Within r2SCAN+rVV10, layered hexagonal (held flat) Al0.67Sc0.33N with Mg on 4.17% of the cation sites and Ti on 4.17% of the cation sites (stress-free, one quasi-random Al28Sc16Ti2Mg2N48 cell) is found to have an effective CN of Al of 4.6, a mean bond length around Al of 1.979 Å, an effective CN of Sc of 4.9, a mean bond length around Sc of 2.112 Å, an effective CN of Ti of 4.8 and a mean bond length around Ti of 2.000 Å.
Li/Si co-doped rocksalt AlN with 12.5% Li and 25% Si on the cation sites (stress-free, one quasi-random Al30Si12Li6N48 cell) was studied in r2SCAN+rVV10, where its effective CN of Al equals 5.8, its mean bond length around Al equals 2.001 Å, its effective CN of Li equals 5.8, its mean bond length around Li equals 2.090 Å, its effective CN of Si equals 5.5 and its mean bond length around Si equals 1.903 Å.
layered hexagonal (held flat) Al0.75Sc0.25N with Si on 4.17% of the cation sites and C on 4.17% of the anion sites (stress-free, one quasi-random Al34Sc12Si2C2N46 cell) was studied in r2SCAN+rVV10, where its effective CN of Al equals 4.5, its mean bond length around Al equals 1.968 Å, its effective CN of Sc equals 4.9, its mean bond length around Sc equals 2.106 Å, its effective CN of Si equals 4.3 and its mean bond length around Si equals 1.856 Å.
Within r2SCAN+rVV10, tetragonal (P42/nmc) HfO2 with Al on 9.38% of the cation sites and P on 9.38% of the cation sites (stress-free, one quasi-random Hf26Al3P3O64 cell) (remark: the tetragonal cell is distorted, and is tetragonal only on average) is found to have an effective CN of Al of 4.3, a mean bond length around Al of 1.848 Å, an effective CN of Hf of 6.4, a mean bond length around Hf of 2.123 Å, an effective CN of P of 4.0 and a mean bond length around P of 1.554 Å.
Mg/W co-substituted AlN in the layered hexagonal phase, kept flat, with cation-site fractions of 37.5% and 12.5%, respectively (stress-free, one quasi-random Al24Mg18W6N48 cell) was studied in r2SCAN+rVV10, where its effective CN of Al equals 4.3, its mean bond length around Al equals 1.947 Å, its effective CN of Mg equals 4.6, its mean bond length around Mg equals 2.091 Å, its effective CN of W equals 4.5 and its mean bond length around W equals 1.943 Å.